Computed values

LiBaRh in R-3m by r²SCAN -> ρ_calc 3.99 g/cm^3, cohesive energy 3.06 eV atom⁻¹, density of states at the Fermi level 0.92 per eV per atom
Fe₂CrO₆ in No. 24 by GGA-PBE -> largest local moment 2.83 μB, magnetic polarization J 0.00 T, energetic preference for ferromagnetism over the lowest-lying alternative ordering -465 meV per magnetic atom
SrSn₂P₂ in No. 164 by r²SCAN -> formation energy per atom -0.6 eV atom⁻¹
magnesite (MgCO₃) by GGA-PBE -> ρ_calc 2.90 g/cm^3, E_compound − E_competing phases -99 meV/atom, cohesive energy 5.78 eV atom⁻¹ [measured: density 3 g/cm³ (magnesite, 288 to 293 K), cohesive energy 2725 kJ/mol, or 5.649 eV per atom (standard enthalpy of atomisation)]
ZrPH in No. 187 by HSE06 -> calculated VBM–CBM gap 0.1 eV
CoRhP in No. 129 by r²SCAN -> magnetic moment 0.0 μ_B/atom
CsCdH3 in Pm-3m by HSE06 -> calculated VBM–CBM gap 0.0 eV
BaZnSi in No. 109 by r²SCAN -> formation energy per atom -0.4 eV atom⁻¹
HfTaN₃ in No. 161 by r²SCAN -> formation energy per atom -1.5 eV atom⁻¹
LuAgOSe in No. 59 by r²SCAN+D4 -> ρ_calc 8.04 g/cm^3
Ti₃TcN in No. 221 by r²SCAN -> ρ_calc 6.21 g/cm^3, E_compound − E_competing phases 206 meV/atom, cohesive energy 5.90 eV atom⁻¹, density of states at the Fermi level 0.82 per eV per atom
Fe(OH)₂ in No. 164, compare: mixture by PBE against the same mixture -> ΔE_PBE vs. competing-phase mixture 179 meV/atom
Sm3Bi2 in I4/mmm by r²SCAN (remark: 4f levels left out) -> calculated VBM–CBM gap 0.0 eV
Ag₂HgSnS₄ in No. 31 by HSE06 -> calculated VBM–CBM gap 1.0 eV [measured: band gap 1.32 eV (wurtzite-stannite)]
RbYO₂ in No. 166 by HSE06 -> calculated VBM–CBM gap 5.2 eV
Cs4Sn5 in I4mm by HSE06 -> calculated VBM–CBM gap 0.2 eV